First-principles data

- rhombohedral B4InN4P (R3m), neutral vacancy on the B sublattice (VB) (site 1 of 4), 40 atoms per supercell: r²SCAN density of states within about 0.4 eV of the Fermi level 0.140 states/eV per atom
- orthorhombic AlHfNTi2 (Cmcm), neutral vacancy on the Hf sublattice (VHf), 30 atoms per supercell: HSE density of states within about 0.4 eV of the Fermi level 0.444 states/eV per atom
- tetragonal BHf5N4 (I4/m): r2SCAN+D3(BJ) density of states within about 0.4 eV of the Fermi level 0.234 states/eV per atom
- orthorhombic Al2Pd (Pnma), Au replacing Pd (AuPd), 1 in every 8 substituted: r2SCAN+D3(BJ) density of states within about 0.4 eV of the Fermi level 0.213 states/eV per atom
- rhombohedral Ba3MgSe8Y3 (R-3m): r²SCAN density of states within about 0.4 eV of the Fermi level 0.215 states/eV per atom
- Sr2Ag4SnGe3 (P-4m2), neutral Ag vacancy (site 2 of 3), 30-atom cell: rev-vdW-DF2 density of states within about 0.4 eV of the Fermi level 0.469 states/eV per atom
- orthorhombic AgBaPdSn2 (Cmme), Au replacing Pd (AuPd), 1 in every 6 substituted: HSE density of states within about 0.4 eV of the Fermi level 0.416 states/eV per atom
- AuAg2Sn (I-4m2): BEEF-vdW density of states within about 0.4 eV of the Fermi level 0.262 states/eV per atom
- rhombohedral Cu3Sr (R-3m), Ag replacing Cu (AgCu) (site 1 of 2), 16.7% Ag substitution: GGA-PBEsol density of states within about 0.4 eV of the Fermi level 0.399 states/eV per atom
- Cu2GeS3 (Imm2), Sn substituting for S (next to 2 Cu and 2 Ge), 1 in 15: TM (remark: doubtful: the average over energy may be far from the value at the Fermi level itself, and can even change the other way) density of states within about 0.4 eV of the Fermi level 0.185 states/eV per atom
- tetragonal BCoNSc (P4/nmm), In replacing Sc (InSc), 1 in every 8 substituted: HSE density of states within about 0.4 eV of the Fermi level 0.116 states/eV per atom
- hexagonal Fe3Ge2Zr (P63/mmc), neutral vacancy on the Fe sublattice (VFe) (14-fold site), 36 atoms per supercell: r2SCAN+rVV10 density of states within about 0.4 eV of the Fermi level 0.632 states/eV per atom, spin polarisation near the Fermi level -9.23 %, largest spin moment on one atom 2.848 μB
- tetragonal SrZn11 (I41/amd): r²SCAN density of states within about 0.4 eV of the Fermi level 0.181 states/eV per atom
- rhombohedral B2Mo, W replacing Mo (WMo), 1 in every 8 substituted: r2SCAN+rVV10 density of states within about 0.4 eV of the Fermi level 0.280 states/eV per atom
- monoclinic NiSi4Ti2Zr (Pm): GGA-PBEsol density of states within about 0.4 eV of the Fermi level 0.586 states/eV per atom, shear modulus (Hill average) 62.34 GPa, Young's modulus (Hill average) 164.8 GPa, Poisson's ratio (Hill average) 0.322
- rhombohedral Hf6O (R-3), Zr replacing Hf (ZrHf), 1 in every 24 substituted: r²SCAN density of states within about 0.4 eV of the Fermi level 0.508 states/eV per atom